When FeGaF₅ [Immm, no. 71] is calculated with r2SCAN+U and HSE06, the strongest infrared line is 578 cm-1, the strongest infrared line's intensity is 513 km/mol, the total infrared intensity is 1861 km/mol and the highest polar longitudinal frequency is 715 cm-1.

When Pd₃V₂S₈ [P3̄m1, no. 164] is calculated with r2SCAN+rVV10 and r2SCAN, the strongest infrared line is 575 cm-1, the strongest infrared line's intensity is 987 km/mol, the total infrared intensity is 1177 km/mol and the highest polar longitudinal frequency is 589 cm-1.

When MgCoCrS₄ [Imma, no. 74] is calculated with r2SCAN and HSE06, the strongest infrared line is 331 cm-1, the strongest infrared line's intensity is 371 km/mol, the total infrared intensity is 1663 km/mol and the highest polar longitudinal frequency is 418 cm-1.

When Ba₂TeF₂ [I4/mmm, no. 139] is calculated with r2SCAN+rVV10 and r2SCAN, the strongest infrared line is 208 cm-1, the strongest infrared line's intensity is 581 km/mol, the total infrared intensity is 1249 km/mol and the highest polar longitudinal frequency is 337 cm-1.

When Ba3GeO5 [R3m] is calculated with r2SCAN, the strongest infrared line is 698 cm-1, the strongest infrared line's intensity is 910 km/mol, the total infrared intensity is 5532 km/mol and the highest polar longitudinal frequency is 748 cm-1.

When Na₂UF₆ [P3̄, no. 147] is calculated with r2SCAN+U and HSE06, the strongest infrared line is 360 cm-1, the strongest infrared line's intensity is 330 km/mol, the total infrared intensity is 2246 km/mol and the highest polar longitudinal frequency is 513 cm-1.

We ran r2SCAN+rVV10 and r2SCAN on ZrSe3 [Cmcm] and found that its strongest infrared line is 188 cm-1, its strongest infrared line's intensity is 472 km/mol, its total infrared intensity is 662 km/mol and its highest polar longitudinal frequency is 303 cm-1.

We ran r2SCAN on magnesium tantalate (MgTa₂O₆) [Pbcn, no. 60] and found that its strongest infrared line is 718 cm-1, its strongest infrared line's intensity is 907 km/mol, its total infrared intensity is 9562 km/mol and its highest polar longitudinal frequency is 904 cm-1.

When SrMgP3O2N5 [P21/c] is calculated with r2SCAN, the strongest infrared line is 1046 cm-1, the strongest infrared line's intensity is 2704 km/mol, the total infrared intensity is 13250 km/mol and the highest polar longitudinal frequency is 1234 cm-1.

When Cd₂TeS [R3m, no. 160] is calculated with r2SCAN+rVV10 and r2SCAN, the strongest infrared line is 208 cm-1, the strongest infrared line's intensity is 418 km/mol, the total infrared intensity is 909 km/mol and the highest polar longitudinal frequency is 288 cm-1.

We ran r2SCAN+rVV10 and HSE06 on Cs2Mn3S4 [Ibam] and found that its strongest infrared line is 286 cm-1, its strongest infrared line's intensity is 548 km/mol, its total infrared intensity is 1715 km/mol and its highest polar longitudinal frequency is 337 cm-1.

We ran r2SCAN on Ca₂La₃Sb₃O₁₄ [R3̄m, no. 166] and found that its strongest infrared line is 315 cm-1, its strongest infrared line's intensity is 5771 km/mol, its total infrared intensity is 17786 km/mol and its highest polar longitudinal frequency is 723 cm-1.

When La₂Mn₂O₇ [Fd3̄m, no. 227] is calculated with r2SCAN+U and HSE06, the strongest infrared line is 323 cm-1, the strongest infrared line's intensity is 7788 km/mol, the total infrared intensity is 13924 km/mol and the highest polar longitudinal frequency is 620 cm-1.

We ran r2SCAN on NaLiSi2O5·2H2O [C2/c] and found that its strongest infrared line is 3612 cm-1, its strongest infrared line's intensity is 1575 km/mol, its total infrared intensity is 10107 km/mol and its highest polar longitudinal frequency is 3644 cm-1.

When Na2Si2S5 [Cmcm] is calculated with r2SCAN, the strongest infrared line is 519 cm-1, the strongest infrared line's intensity is 421 km/mol, the total infrared intensity is 2506 km/mol and the highest polar longitudinal frequency is 619 cm-1.

When RbCuO₂ [Cmcm, no. 63] is calculated with r2SCAN, the strongest infrared line is 617 cm-1, the strongest infrared line's intensity is 1171 km/mol, the total infrared intensity is 1463 km/mol and the highest polar longitudinal frequency is 719 cm-1.

When Ca₂Ru₃O₈ [C2/m, no. 12] is calculated with r2SCAN and HSE06, the strongest infrared line is 532 cm-1, the strongest infrared line's intensity is 2044 km/mol, the total infrared intensity is 12831 km/mol and the highest polar longitudinal frequency is 708 cm-1.

We ran r2SCAN on lithium orthotantalate (Li₃TaO₄) [C2/m, no. 12] and found that its strongest infrared line is 346 cm-1, its strongest infrared line's intensity is 1044 km/mol, its total infrared intensity is 6674 km/mol and its highest polar longitudinal frequency is 826 cm-1.

We ran r2SCAN+rVV10 and r2SCAN on Ba2MgBiAs [Cmc21] and found that its strongest infrared line is 225 cm-1, its strongest infrared line's intensity is 275 km/mol, its total infrared intensity is 1197 km/mol and its highest polar longitudinal frequency is 245 cm-1.

We ran r2SCAN on cuspidine (Ca₄Si₂O₇F₂) and found that its strongest infrared line is 969 cm-1, its strongest infrared line's intensity is 1435 km/mol, its total infrared intensity is 8489 km/mol and its highest polar longitudinal frequency is 1075 cm-1.

When Li₆PS₅I [Cc, no. 9] is calculated with r2SCAN, the strongest infrared line is 352 cm-1, the strongest infrared line's intensity is 496 km/mol, the total infrared intensity is 4693 km/mol and the highest polar longitudinal frequency is 587 cm-1.

When SmZnPO [R3̄m, no. 166] is calculated with r2SCAN, the strongest infrared line is 283 cm-1, the strongest infrared line's intensity is 966 km/mol, the total infrared intensity is 3191 km/mol and the highest polar longitudinal frequency is 547 cm-1.

We ran r2SCAN+rVV10 and r2SCAN on Rb₂P₂S₆ [Immm, no. 71] and found that its strongest infrared line is 538 cm-1, its strongest infrared line's intensity is 1110 km/mol, its total infrared intensity is 2696 km/mol and its highest polar longitudinal frequency is 693 cm-1.

We ran r2SCAN on paraelectric barium aluminate and found that its strongest infrared line is 842 cm-1, its strongest infrared line's intensity is 1364 km/mol, its total infrared intensity is 4233 km/mol and its highest polar longitudinal frequency is 980 cm-1.